Calculated properties

initially bare GaN(10-10), after adsorbing 12.2 Cl per nm², 0.99 nm² cell
functional: r²SCAN+rVV10
remark: a rebuilt layer, which a real surface needn't reach
total number of ruptured back bonds in the cell: 16